Computed values

compound	space group	system	method	result	lab value
Bi2 Nb3 Te5	R3m, #160	-	Boltzmann equation in r2SCAN+rVV10	proportion of κ_L due to wave-like phonon tunnelling at 300 K (Boltzmann equation, r2SCAN) 1.88 %; κ_L,max/κ_L,min at 300 K (r2SCAN, BTE) 1.02; lattice thermal conductivity along the least conductive direction at 300 K (BTE, r2SCAN) 6.61 W/(m K); mean ratio of phonon line width to phonon frequency at 300 K (DFT-BTE, r2SCAN) 0.56 %; directionally averaged lattice thermal conductivity κ_L at 300 K from the r2SCAN phonon BTE 6.66 W/(m K)	-
Ag1 Cu1 Ge1 Hg1 Te4(123) surface	I-4, #82	-	r2SCAN	surface energy γ 0.34 J m-2	-
Al2 C1 Ga1	P3m1, #156	-	PBEsol	volume per atom 13.9 Å³/atom	-
Hf6 Li1 N8	Fm-3m, #225	-	r2SCAN	E_form -1.68 eV per atom	-
LiMg2SbP	Cmcm	(111) surface	r2SCAN+rVV10	surface energy γ 0.60 J m-2	-
β-cristobalite SiO2	I-42d, #122	-	HSE06	E_form -2.93 eV per atom	SiO2 (alpha, P3121): formation enthalpy = -910.94 kJ/mol (298 K)
orthorhombic CoTe2(110) surface	Pnnm, #58	-	r2SCAN	surface energy γ 0.56 J m-2	-
LiAlGe2Si5As2	C2/m	-	r2SCAN	E_form -0.20 eV per atom	-